Calculated properties

orthorhombic Li2GeO3 (space group Cmc2_1, orthorhombic)
functional: PBEsol
remark: the highest of several in any direction
LO phonon at Γ: 875 cm⁻¹

tetragonal KHF2
functional: PBEsol
remark: the highest of several in any direction
LO phonon at Γ: 1860 cm⁻¹

anatase TiO2
functional: r2SCAN+rVV10
remark: the highest of several in any direction
LO phonon at Γ: 870 cm⁻¹

tetragonal HgCl (space group I4/mmm, tetragonal)
functional: PBEsol
remark: the highest of several in any direction
LO phonon at Γ: 280 cm⁻¹